[PBE0-D3(BJ)//ωB97X-D3(BJ)] gas-phase ion-pair formation e⁻ + SnH2(NHMe2) → SnH(NHMe2)⁺ + H⁻ + e⁻ (remark: not checked against measurements): reaction threshold energy from thermochemistry at 0 K = 8.02 eV
[r2SCAN] AlN in P6₃mc, ordered substitutional alloy with In occupying 1/8 of the Al sites, hexagonal wurtzite, P3m1-symmetric Al₇InN₈ cell with no net charge, stretched along [0001], free of lateral and shear stress: bond distance r_Al–N (bond with the largest elongation, ε_tensile = 0%) = 1.934 angstrom, bond distance r_Al–N (bond with the largest elongation, ε_tensile = 1%) = 1.946 angstrom, bond distance r_Al–N (bond with the largest elongation, ε_tensile = 2.5%) = 1.965 angstrom, bond distance r_Al–N (bond with the largest elongation, ε_tensile = 5%) = 2.005 angstrom, bond distance r_Al–N (bond with the largest elongation, ε_tensile = 7.5%) = 2.057 angstrom, bond distance r_Al–N (bond with the largest elongation, ε_tensile = 10%) = 2.132 angstrom
[r2SCAN with HSE06 band edges] polar orthorhombic ZrO₂, W atom occupying a Zr lattice site: zero-phonon transition energy for hole capture by the q = +1 defect = 3.13 eV, structural relaxation energy after a defect of charge +1 captures a hole = 0.84 eV, mean phonon energy ħω for hole capture at q = +1 = 76 meV, HR factor S, lower limit (h⁺ capture, charge state +1) = 11.0, classical barrier height E_b for nonradiative h⁺ capture at q = +1 = 1.56 eV, PL FWHM (300 K, hole capture, initial charge +1) = 0.63 eV
[r2SCAN ΔSCF on r2SCAN+rVV10 geometries] Si(100)-(2×1) with two Cl atoms per dimer, one at each end, surface Si atom (bonded to Cl and 2 Si, and to O of the adsorbate; 1.9 Å below the adsorbate-free surface's top heavy atom) beside reacted benzaldehyde (inserted into a surface Si-Si bond), at a coverage of 0.85/nm² (remark: its lab check passed, but had no case like this; other products may be lower): Si 2p3/2 binding energy (referenced to the vacuum level of the adsorbate-free surface, calibrated to one measured line) = 106.45 eV, Si 2p3/2 chemical shift referenced to the substrate's own Si 2p3/2 line = 1.53 eV, initial-state term of ΔE_B(Si 2p3/2) relative to the substrate line = 0.96 eV, screening component of the substrate-referenced silicon 2p3/2 binding-energy shift = 0.57 eV
[PBE0-D3(BJ)//ωB97X-D3(BJ)] FeCl(CO)₄(g) dissociating to FeCl(CO)₃(g) and CO(g) (remark: not checked against measurements; a ground state's spin is unsure): BDE(0 K) = 1.04 eV
[HSE06-D3(BJ)//r2SCAN+rVV10] otherwise clean Si(001) 2×1 surface with one Ge atom in the nearest equivalent outermost-layer site not bonded to the site, reaction SiH2Cl* → SiHCl* + H* (decomposition of an adsorbed fragment; the group's H moves to a surface Si atom that is three or more bonds from its site, and its Si atom bonds to a surface Ge atom that is two bonds from its site) at the two atoms of one dimer (Si-SiH2Cl and Si-Cl), A = 2.36 nm² per surface cell (remark: not checked against measurements; a bare dimer is flat rather than buckled in some state): E_rxn = -0.39 eV, ΔE to the best-site product found = -0.90 eV
[a collision-limit estimate on CCSD(T)//PBE0-D3(BJ)] the gas-phase reaction SiMe2F2 → SiMe2F + F (remark: not checked against measurements): upper-limit estimate of log10(k_∞ / s⁻¹) at T = 200 °C = -57.5, upper-limit estimate of log10(k_∞ / s⁻¹) at T = 300 °C = -44.4, upper-limit estimate of log10(k_∞ / s⁻¹) at T = 400 °C = -35.1
[transition-state theory on optB88-vdW//r2SCAN+rVV10] clean (001) surface of C54-TiSi₂, tetrakis(dimethylamido)hafnium adsorbed on a full inhibitor layer of butanethiol (bound by BuSH → C4H9S* + H*; 5.1 per nm²), less one molecule per cell,, A = 1.57 nm² per cell (remark: not checked against measurements; the slab has a lower form; with estimated vibrations): k_B T² d ln k_des/dT for molecular desorption at 250 °C = 0.91 eV, log10 of the molecular desorption rate constant in s⁻¹ at 150 °C = 8.3, log10 of the molecular desorption rate constant in s⁻¹ at 250 °C = 10.4, log10 of the molecular desorption rate constant in s⁻¹ at 350 °C = 11.8